PBE0-D3(BJ)/SMD//B3LYP-D4 predicts that water attack facilitated by H3PO4(aq) on the SiN_x model cluster Si(NH2)3-N(SiH3)2 with rupture of the Si–N bond (3 added explicit waters, c(etchant) = 1 mol/L, associative path instead of the lowest path located) (remark: this method missed its lab check; ωB97M-V's Si-N barriers are far below those from measured etch rates) has a Δ‡G at 25 °C (greatest increase from the reactants or any preceding local minimum) of 91.8 kJ mol⁻¹.
ωB97M-V/C-PCM//B3LYP-D4 gives Ge-Si bond breaking by HF2⁻(aq) in SiGe modeled as a GeH3-SiH3 cluster (explicit solvation by 3 extra waters, 1 molar etchant, direct channel, not via an adduct) (remark: this method missed its lab check; ωB97M-V's barriers for Ge and SiGe are far above those from measured etch rates) a Δ‡G at 25 °C (greatest increase from the reactants or any preceding local minimum) of 166.7 kJ mol⁻¹ and a log₁₀(k_TST/s⁻¹) per bond (25 °C, [etchant] = 1 M) of -16.4.
ωB97M-V/C-PCM//B3LYP-D4 gives the aqueous cleavage of the Si-N bond of Si(OH)-NH at a corner of the cage Si4(NH)6, whose other corners bear H (a cluster model of silicon nitride) by F⁻ (3 further explicit waters, etchant at 1 mol/L, an alternative to the lowest path found, associative path) (remark: this method missed its lab check; ωB97M-V's Si-N barriers are far below those from measured etch rates) a Δ‡G at 25 °C (greatest increase from the reactants or any preceding local minimum) of 56.1 kJ mol⁻¹.
r2SCAN-D4/SMD//B3LYP-D4 predicts that the wet-etch reaction in which liquid water breaks the Ge-Ge bond of germanium modeled as a Ge(GeH3)2F-GeH3 cluster (neat H₂O, 3 added explicit H₂O, direct route other than the lowest-lying one located, no intermediate adduct) (remark: this method missed its lab check; ωB97M-V's barriers for Ge and SiGe are far above those from measured etch rates) has a Δ‡G at 25 °C (greatest increase from the reactants or any preceding local minimum) of 142.8 kJ mol⁻¹.
LC-ωPBE-D3(BJ)/SMD//B3LYP-D4 gives the aqueous oxidation of the Ge-Si bond of GeHF2-SiH3 (a cluster model of SiGe) by HO2⁻ (3 further explicit waters, etchant at 1 mol/L, multistep oxidation) (remark: this method missed its lab check; ωB97M-V's barriers for Ge and SiGe are far above those from measured etch rates) an overall free-energy barrier ΔG‡ (25 °C, largest climb from the reactants or any earlier minimum, even an off-pathway one) of 72.4 kJ mol⁻¹ and a log₁₀(k_TST/s⁻¹) per bond (25 °C, [etchant] = 1 M) of 0.1.
ωB97M-V/SMD//B3LYP-D4 gives the aqueous cleavage of the In-O bond of [In(OH)3-OSi(OH)3]⁻ (a cluster model of a silicate of In) by F⁻ (3 additional explicit water molecules, 1 M etchant, alternative to the lowest pathway found, incoming group binds to the metal first) (remark: this method missed its lab check; continuum solvation is poor at so high a charge; the metal has fewer neighbors than in many solids, so may react far more easily than its film; the metal may hold too few waters; ωB97M-V's barriers on metals are below measured ones; forms with a further bridge, which can be much lower, were left out) a Δ‡G at 25 °C (greatest increase from the reactants or any preceding local minimum) of 44.5 kJ mol⁻¹.
LC-ωPBE-D3(BJ)/SMD//B3LYP-D4 gives the aqueous cleavage of the Si-O bond of Si(C(CH3)3)(OH)2-OSiH3 (a cluster model of a low-k film or a silane's monolayer) by F⁻ (associative attack at 1 molar etchant, with 3 more water molecules included explicitly) (remark: this method missed its lab check) a Δ‡G at 25 °C (greatest increase from the reactants or any preceding local minimum) of 96.8 kJ mol⁻¹ and a log₁₀(k_TST/s⁻¹) per bond (25 °C, [etchant] = 1 M) of -4.2.
r2SCAN-D4/SMD//B3LYP-D4 gives Si–O bond cleavage in the silicon oxynitride cluster model Si(NH2)(OH)2-OSiH3 by F⁻ in aqueous solution (associative attack at 1 molar etchant, with 3 more water molecules included explicitly) (remark: this method missed its lab check) a Δ‡G at 25 °C (greatest increase from the reactants or any preceding local minimum) of 49.9 kJ mol⁻¹ and a log₁₀(k_TST/s⁻¹) per bond (25 °C, [etchant] = 1 M) of 4.0.
ωB97M-V/C-PCM//B3LYP-D4 gives the In(OH)2(H2O)-PH2 + Cl2 reaction in water (In–P bond oxidation, cluster model of InP) (3 extra explicit H2O, [etchant] = 1 M, multistep oxidation pathway) (remark: this method missed its lab check; rough, as its top isn't a saddle; the metal has fewer neighbors than in many solids, so may react far more easily than its film; the metal may hold too few waters; ωB97M-V's barriers on metals are below measured ones) a Δ‡G at 25 °C (greatest increase from the reactants or any preceding local minimum) of 8.6 kJ mol⁻¹ and a log₁₀(k_TST/s⁻¹) per bond (25 °C, [etchant] = 1 M) of 11.3.
PBE0-D3(BJ)/SMD//B3LYP-D4 gives Ge–H cleavage of GeH(GeH3)2-H by HF2⁻ (germanium cluster model, aqueous) (1 further explicit water, etchant at 1 mol/L, direct path with no adduct) (remark: this method missed its lab check; with so few waters the separated reactants lie too high, so the etchant seems too reactive; ωB97M-V's barriers for Ge and SiGe are far above those from measured etch rates) a Δ‡G at 25 °C (greatest increase from the reactants or any preceding local minimum) of 133.9 kJ mol⁻¹ and a log₁₀(k_TST/s⁻¹) per bond (25 °C, [etchant] = 1 M) of -10.7.
ωB97M-V/SMD//B3LYP-D4 predicts that the aqueous cleavage of the Si-O bond of Si(OSiH3)2(OH)-OSiH3 (a cluster model of SiO2) by F⁻ with NH4⁺ (3 further explicit waters, etchant at 1 mol/L, its parts already together, associative path) (remark: this method missed its lab check) has a Δ‡G at 25 °C (greatest increase from the reactants or any preceding local minimum) of 70.2 kJ mol⁻¹ and a log₁₀(k_TST/s⁻¹) per bond (25 °C, [preassociated etchant] = 1 M) of 0.5.
LC-ωPBE-D3(BJ)/SMD//B3LYP-D4 predicts that Si–O bond cleavage in Si(CH3)3-OSi(OH)3 (silylated oxide or low-k film cluster model) by H2F3⁻ in aqueous solution (3 added explicit waters, c(etchant) = 1 mol/L, associative path instead of the lowest path located) (remark: this method missed its lab check) has a Δ‡G at 25 °C (greatest increase from the reactants or any preceding local minimum) of 94.2 kJ mol⁻¹.
ωB97M-V/SMD//B3LYP-D4 gives the H3PO4-aided aqueous reaction of water with the SiCN model cluster Si(NH2)3-NHCH3 that breaks the Si–N bond (3 added explicit waters, c(etchant) = 1 mol/L, associative path instead of the lowest path located) (remark: this method missed its lab check; ωB97M-V's Si-N barriers are far below those from measured etch rates) a Δ‡G at 25 °C (greatest increase from the reactants or any preceding local minimum) of 54.9 kJ mol⁻¹.
ωB97M-V/SMD//B3LYP-D4 gives the aqueous cleavage of the Ta-N bond of TaO(OH)2-NHTaO(OH)2 (a cluster model of the oxidised surface of a nitride of Ta) by HO2⁻ (keeping its O-O bond) (3 additional explicit waters, etchant concentration 1 mol/L, via initial coordination of the entering group to the metal) (remark: this method missed its lab check; a lower path may exist; the metal has fewer neighbors than in many solids, so may react far more easily than its film; the metal may hold too few waters; ωB97M-V's barriers on metals are below measured ones; forms with a further bridge, which can be much lower, were left out) an overall free-energy barrier ΔG‡ (25 °C, largest climb from the reactants or any earlier minimum, even an off-pathway one) of 54.7 kJ mol⁻¹ and a log₁₀(k_TST/s⁻¹) per bond (25 °C, [etchant] = 1 M) of 3.2.
PBE0-D3(BJ)/SMD//B3LYP-D4 predicts that the aqueous-phase silicon–carbon bond oxidation of Si(OSiH3)3-CH3 (a model cluster for a low-dielectric-constant organosilicate) with H2O2 as the oxidant (3 extra explicit H2O, [etchant] = 1 M, multistep oxidation pathway) (remark: this method missed its lab check) has a Δ‡G at 25 °C (greatest increase from the reactants or any preceding local minimum) of 164.5 kJ mol⁻¹ and a log₁₀(k_TST/s⁻¹) per bond (25 °C, [etchant] = 1 M) of -16.0.
LC-ωPBE-D3(BJ)/SMD//B3LYP-D4 gives F⁻ attack on Ge(OH)3-OH with Ge–O bond breaking in aqueous medium (associative attack at 1 molar etchant, with 3 more water molecules included explicitly) (remark: this method missed its lab check) a Δ‡G at 25 °C (greatest increase from the reactants or any preceding local minimum) of 77.5 kJ mol⁻¹ and a log₁₀(k_TST/s⁻¹) per bond (25 °C, [etchant] = 1 M) of -0.8.
ωB97M-V/C-PCM//B3LYP-D4 gives Ga-P bond breaking by acid hydrolysis (H3O⁺, aqueous) in the Ga(OH)2(H2O)-PH2 cluster model of GaP (2 additional explicit water molecules, 1 M etchant, hydrolysis) (remark: this method missed its lab check; the metal has fewer neighbors than in many solids, so may react far more easily than its film; the metal may hold too few waters; ωB97M-V's barriers on metals are below measured ones) a Δ‡G at 25 °C (greatest increase from the reactants or any preceding local minimum) of 72.1 kJ mol⁻¹ and a log₁₀(k_TST/s⁻¹) per bond (25 °C, [etchant] = 1 M) of 0.2.
r2SCAN-D4/SMD//B3LYP-D4 predicts that aqueous In-O scission with the HF/H3O⁺ pair as the etchant (In(OH)2(H2O)-OIn(OH)2(H2O) cluster for In2O3) (microsolvated by 3 additional H2O, c(preassociated etchant) = 1 mol/L, entering ligand first adds to the metal center) (remark: this method missed its lab check; the metal has fewer neighbors than in many solids, so may react far more easily than its film; the metal may hold too few waters; ωB97M-V's barriers on metals are below measured ones; forms with a further bridge, which can be much lower, were left out) has a Δ‡G at 25 °C (greatest increase from the reactants or any preceding local minimum) of 62.7 kJ mol⁻¹ and a log₁₀(k_TST/s⁻¹) per bond (25 °C, [preassociated etchant] = 1 M) of 1.8.
ωB97M-V/SMD//B3LYP-D4 gives the aqueous cleavage of the Si-O bond of SiF2-O in the ring SiF2O(SiH2O)4 (a cluster model of SiO2) by water (associative mechanism, in pure water, 3 extra water molecules treated explicitly) (remark: this method missed its lab check) a Δ‡G at 25 °C (greatest increase from the reactants or any preceding local minimum) of 41.0 kJ mol⁻¹ and a common logarithm of the transition-state theory (TST) rate per bond per second in pure water at 25 °C of 5.6.
ωB97M-V/C-PCM//B3LYP-D4 predicts that HF2⁻-induced Ge–Ge cleavage of Ge(GeH3)(OH)2-GeH3 in water (cluster model for Ge) (plus 3 explicit H2O, etchant conc. 1 M, proceeding directly with no adduct on a path other than the lowest found) (remark: this method missed its lab check; ωB97M-V's barriers for Ge and SiGe are far above those from measured etch rates) has a Δ‡G at 25 °C (greatest increase from the reactants or any preceding local minimum) of 129.7 kJ mol⁻¹.
LC-ωPBE-D3(BJ)/SMD//B3LYP-D4 gives the aqueous oxidation of the Ge-Si bond of GeH(GeH3)(SiH3)-SiH3 (a cluster model of SiGe) by HO2⁻ (3 further explicit waters, etchant at 1 mol/L, an alternative to the lowest path found, multistep oxidation) (remark: this method missed its lab check; ωB97M-V's barriers for Ge and SiGe are far above those from measured etch rates) a Δ‡G at 25 °C (greatest increase from the reactants or any preceding local minimum) of 79.7 kJ mol⁻¹.
LC-ωPBE-D3(BJ)/SMD//B3LYP-D4 gives the aqueous cleavage of the Sn-O bond of Sn(OH)3-OZn(OH)(H2O)2 (a cluster model of an oxide of In, Ga, Zn or Sn, such as IGZO or ITO) by HF2⁻ (3 additional explicit waters, etchant concentration 1 mol/L, via initial coordination of the entering group to the metal) (remark: this method missed its lab check; the metal has fewer neighbors than in many solids, so may react far more easily than its film; the metal may hold too few waters; ωB97M-V's barriers on metals are below measured ones; forms with a further bridge, which can be much lower, were left out) an overall free-energy barrier ΔG‡ (25 °C, largest climb from the reactants or any earlier minimum, even an off-pathway one) of 65.1 kJ mol⁻¹ and a log₁₀(k_TST/s⁻¹) per bond (25 °C, [etchant] = 1 M) of 1.4.
ωB97M-V/SMD//B3LYP-D4 gives the aqueous cleavage of the Ge-O bond of GeF3-OSiH3 (a cluster model of SiGe's oxide) by H2O2 (keeping its O-O bond) (associative attack at 1 molar etchant, with 3 more water molecules included explicitly) (remark: this method missed its lab check) an overall free-energy barrier ΔG‡ (25 °C, largest climb from the reactants or any earlier minimum, even an off-pathway one) of 52.6 kJ mol⁻¹ and a log₁₀(k_TST/s⁻¹) per bond (25 °C, [etchant] = 1 M) of 3.6.
ωB97M-V/C-PCM//B3LYP-D4 predicts that Ge-H bond cleavage in Ge(SiH3)F2-H (a cluster model of SiGe) by F⁻ in aqueous solution (3 added explicit waters, c(etchant) = 1 mol/L, associative path instead of the lowest path located) (remark: this method missed its lab check; rough, as a constrained structure stands in for a saddle; ωB97M-V's barriers for Ge and SiGe are far above those from measured etch rates) has a Δ‡G at 25 °C (greatest increase from the reactants or any preceding local minimum) of 140.1 kJ mol⁻¹.
PBE0-D3(BJ)/SMD//B3LYP-D4 gives Ge–H cleavage of GeH(GeH3)(OH)-H by OH⁻ (germanium cluster model, aqueous) (3 added explicit waters, c(etchant) = 1 mol/L, associative path instead of the lowest path located) (remark: this method missed its lab check; ωB97M-V's barriers for Ge and SiGe are far above those from measured etch rates) a Δ‡G at 25 °C (greatest increase from the reactants or any preceding local minimum) of 108.2 kJ mol⁻¹.
ωB97M-V/SMD//B3LYP-D4 predicts that the aqueous cleavage of the Ge-Si bond of Ge(GeH3)2(OH)-SiH3 (a cluster model of SiGe) by HF2⁻ (3 further explicit waters, etchant at 1 mol/L, direct path with no adduct) (remark: this method missed its lab check; ωB97M-V's barriers for Ge and SiGe are far above those from measured etch rates) has a Δ‡G at 25 °C (greatest increase from the reactants or any preceding local minimum) of 145.3 kJ mol⁻¹, a log₁₀(k_TST/s⁻¹) per bond (25 °C, [etchant] = 1 M) of -12.7 and a log10 of the bimolecular Eyring rate constant per bond (L mol⁻¹ s⁻¹, 25 °C, dilute limit) of -12.7.
LC-ωPBE-D3(BJ)/SMD//B3LYP-D4 predicts that the aqueous cleavage of the Sn-O bond of Sn(OH)3-OSn(OH)2CH3 (a cluster model of a tin-oxo resist) by water (extra explicit H2O: 3, medium: pure water, reaction: hydrolysis) (remark: this method missed its lab check; the metal has fewer neighbors than in many solids, so may react far more easily than its film; the metal may hold too few waters; ωB97M-V's barriers on metals are below measured ones; forms with a further bridge, which can be much lower, were left out) has a Δ‡G at 25 °C (greatest increase from the reactants or any preceding local minimum) of 39.7 kJ mol⁻¹ and a common logarithm of the transition-state theory (TST) rate per bond per second in pure water at 25 °C of 5.8.
LC-ωPBE-D3(BJ)/SMD//B3LYP-D4 predicts that the aqueous cleavage of the Si-Ge bond of Si(GeH3)3-GeH3 (a cluster model of SiGe) by F⁻ (3 further explicit waters, etchant at 1 mol/L, associative path) (remark: this method missed its lab check; ωB97M-V's barriers for Ge and SiGe are far above those from measured etch rates) has a Δ‡G at 25 °C (greatest increase from the reactants or any preceding local minimum) of 125.3 kJ mol⁻¹ and a log₁₀(k_TST/s⁻¹) per bond (25 °C, [etchant] = 1 M) of -9.2.
ωB97M-V/C-PCM//B3LYP-D4 gives Si-O bond breaking by HF2⁻(aq) in SiO2 modeled as a Si(OSiH3)F2-OSiH3 cluster (1 M etchant plus 3 more explicit water molecules, associative channel, second alternative to the lowest channel identified) (remark: this method missed its lab check) a Δ‡G at 25 °C (greatest increase from the reactants or any preceding local minimum) of 32.2 kJ mol⁻¹.
ωB97M-V/SMD//B3LYP-D4 gives the aqueous cleavage of the Si-O bond of SiF3-OSiH3 (a cluster model of SiO2) by water (helped by NH4⁺) (associative attack at 1 molar etchant, with 3 more water molecules included explicitly) (remark: this method missed its lab check) a Δ‡G at 25 °C (greatest increase from the reactants or any preceding local minimum) of 42.0 kJ mol⁻¹, a log₁₀(k_TST/s⁻¹) per bond (25 °C, [etchant] = 1 M) of 5.4 and a log10 of the bimolecular Eyring rate constant per bond (L mol⁻¹ s⁻¹, 25 °C, dilute limit) of 5.4.
ωB97M-V/SMD//B3LYP-D4 predicts that the aqueous cleavage of the Si-Br bond of Si(SiH3)3-Br (a cluster model of silicon after a halogen's etch) by water (helped by H3PO4) (3 further explicit waters, etchant at 1 mol/L, an alternative to the lowest path found, direct path with no adduct) (remark: this method missed its lab check) has a Δ‡G at 25 °C (greatest increase from the reactants or any preceding local minimum) of 50.8 kJ mol⁻¹.
r2SCAN-D4/SMD//B3LYP-D4 gives B–O bond cleavage in B(OH)F-OSi(OH)3 (a borosilicate glass cluster model) by OH⁻ in aqueous solution (3 added explicit waters, c(etchant) = 1 mol/L, associative path instead of the lowest path located) (remark: this method missed its lab check) a Δ‡G at 25 °C (greatest increase from the reactants or any preceding local minimum) of 68.3 kJ mol⁻¹.